trigonal MgYAg in P31m, No. 157, neutral Ag on the Y site, 27-atom cell
functional: r2SCAN+D3(BJ)-ATM
density of electronic states g(E) within roughly 0.4 eV on either side of the Fermi level: 0.746 states/eV per atom

hexagonal Na3N in P6/mmm, No. 191, substitutional O impurity at the N site, 1 in 8
functional: r2SCAN
density of electronic states g(E) within roughly 0.4 eV on either side of the Fermi level: 0.079 states/eV per atom

L21 VFe2Sn, substitutional Sb impurity at the Sn site, 12.5% Sb
functional: PBEsol
remark: not the ground state
density of electronic states g(E) within roughly 0.4 eV on either side of the Fermi level: 1.052 states/eV per atom
spin polarisation in the vicinity of the Fermi level: 26.52 %
net spin magnetic moment per cell: 7.965 μB
highest spin moment of any atom: 1.218 μB

trigonal ZrTa5C6 in P-3m1, No. 164, substitutional B impurity at the C site (site 1 of 3), 1 in 24
functional: PBEsol
density of electronic states g(E) within roughly 0.4 eV on either side of the Fermi level: 0.289 states/eV per atom

trigonal Sn2S3Te in P3m1, No. 156, substitutional As impurity at the S site (site 2 of 3), 1 in 12
functional: r2SCAN+D3(BJ)
density of electronic states g(E) within roughly 0.4 eV on either side of the Fermi level: 0.275 states/eV per atom

theta-CuGa2, substitutional Pt impurity at the Cu site, under -0.75% of biaxial strain in the (001) plane, 12.5% Pt
functional: PBEsol
density of electronic states g(E) within roughly 0.4 eV on either side of the Fermi level: 0.260 states/eV per atom

hexagonal Re2N in P6_3/mmc, No. 194
functional: PBEsol
density of electronic states g(E) within roughly 0.4 eV on either side of the Fermi level: 0.389 states/eV per atom

RuPt3 in Imm2
functional: PBEsol
density of electronic states g(E) within roughly 0.4 eV on either side of the Fermi level: 1.489 states/eV per atom
isotropically averaged Drude plasma energy: 5.182 eV
directionally averaged resistivity–mean free path product: 6.653 10⁻¹⁶ Ω m²
mixing energy relative to Ru and Pt in the P63/mmc structure: 52.63 meV atom⁻¹